First-principles data

[r2SCAN meta-GGA] Cu4CdZnGe2O8 [P2/c]: volume = 11.7 Å³ per atom
[r2SCAN+rVV10] As35Ga17In18MnSe [Pm, no. 6]: bulk modulus = 66 GPa